First-principles data

At the r2SCAN level, LaScNi4 (F-43m) shows an unscreened Drude plasma energy of 2.65 eV, a lowest plasmon excitation energy of 10.54 eV, a −ε′/ε″ (633 nm) of 0.17, an opaque-surface solar absorptance α_sol of 37 %, a daylight transmittance of a 10 nm film of 18 % and a mean interband ε″ (800–2500 nm) of 56.
At the r2SCAN level, Ca2Cu6Sb5 (I4/mmm) shows an unscreened Drude plasma energy of 3.15 eV, a lowest bare plasma energy over all polarisations of 2.75 eV, a lowest plasmon excitation energy of 14.02 eV, an opaque-surface solar absorptance α_sol of 51 %, a daylight transmittance of a 10 nm film of 24 % and a spectral extent of optical hyperbolicity of 0.00 eV.
According to r2SCAN, GePdSi2Sr (I4mm) has an unscreened Drude plasma energy of 5.06 eV, a lowest bare plasma energy over all polarisations of 3.79 eV, a lowest plasmon excitation energy of 15.43 eV, an opaque-surface solar absorptance α_sol of 41 %, a daylight transmittance of a 10 nm film of 31 % and a spectral extent of optical hyperbolicity of 0.00 eV.
According to r2SCAN, N4NbSc2Ti (P2/m) has an unscreened Drude plasma energy of 5.67 eV, a lowest bare plasma energy over all polarisations of 4.86 eV, a lowest plasmon excitation energy of 13.90 eV, a −ε′/ε″ (633 nm) of 1.3, an opaque-surface solar absorptance α_sol of 36 % and a daylight transmittance of a 10 nm film of 63 %.